DFT results

At the OFR2 level, a (100)-oriented surface of tetragonal magnesium rhodium silicide Mg$_2$Rh$_2$Si (P4/mbm, tetragonal) (12.1 Å thick film) (remark: doubtful: it includes the strain energy of another functional's geometry) shows a surface formation energy of 1.95 J/m2.
According to HSE, a (0001)-oriented surface of rhombohedral intermetallic Au$_3$Sn$_3$Bi (R-3, rhombohedral) (12.1 Å thick film) (remark: doubtful: it includes the strain energy of another functional's geometry) has a surface formation energy of 0.38 J/m2.
According to SCAN+rVV10, the (11-20) surface of RuTlF6 (R-3m) (15.5 Å film) (remark: doubtful: it includes the strain energy of another functional's geometry) has a surface formation energy of 0.16 J/m2.
At the HSE level, the (100) surface of ScZrTaO6 (P42nm) (9.6 Å film) shows a surface formation energy of 1.16 J/m2.
At the SCAN level, a (11-20)-oriented surface of trigonal Pb$_2$SnSeTe$_2$ (P3m1, trigonal) (11.1 Å thick film) (remark: doubtful: it includes the strain energy of another functional's geometry) shows a surface formation energy of 0.33 J/m2.
At the BEEF-vdW level, a (001)-oriented surface of monoclinic lithium barium tantalum nitride Li$_3$Ba$_2$TaN$_4$ (C2/c, monoclinic) (14.4 Å thick film) (remark: doubtful: it includes the strain energy of another functional's geometry) shows a surface formation energy of 0.89 J/m2.
At the r2SCAN+SOC level, a (010)-oriented surface of monoclinic zirconium tantalum silicide Zr$_2$Ta$_3$Si$_4$ (P2$_1$/c, monoclinic) (3.4 Å thick film) (remark: doubtful: it includes the strain energy of another functional's geometry) shows a surface formation energy of 2.62 J/m2.
At the r²SCAN level, a (10-10)-oriented surface of hexagonal Pt (P6$_3$/mmc, hexagonal) (9.5 Å thick film) shows a surface formation energy of 1.37 J/m2. Experimentally, Pt (Fm-3m) has a mean surface energy of 2.28 J/m² (at the melting point).
At the GGA-PBEsol level, a (100)-oriented surface of monoclinic intermetallic La$_2$PtGa (P2$_1$/m, monoclinic) (5.7 Å thick film) shows a surface formation energy of 0.84 J/m2.
According to GGA-PBEsol, a (100)-oriented surface of monoclinic scandium aluminum germanide ScAlGe (C2/m, monoclinic) (16.4 Å thick film) has a surface formation energy of 1.13 J/m2.
According to optB88-vdW, a (010)-oriented surface of monoclinic GeSiC (Cm, monoclinic) (5.0 Å thick film) (remark: doubtful: it includes the strain energy of another functional's geometry) has a surface formation energy of 1.38 J/m2.
According to GGA-PBEsol, the (100) surface of FePdP (P4/nmm) (7.2 Å film) has a surface formation energy of 1.90 J/m2.
At the AM05 level, a (100)-oriented surface of orthorhombic bismuth fluoride BiF$_3$ (Pnma, orthorhombic) (13.0 Å thick film) (remark: doubtful: it includes the strain energy of another functional's geometry) shows a surface formation energy of 0.76 J/m2.
At the PET-MAD-S 1.6 (machine-learned potential) level, the (010) surface of CuIn3 (P21/m) (3.9 Å film) (remark: doubtful) shows a surface formation energy of 0.78 J/m2.
At the r²SCAN level, a (11-20)-oriented surface of hexagonal intermetallic CaYPt$_4$Sn$_2$ (P-6m2, hexagonal) (9.0 Å thick film) shows a surface formation energy of 1.17 J/m2.
According to HSE, a (110)-oriented surface of tetragonal intermetallic ScAg$_4$ (I4/m, tetragonal) (9.2 Å thick film) (remark: doubtful: it includes the strain energy of another functional's geometry) has a surface formation energy of 1.20 J/m2.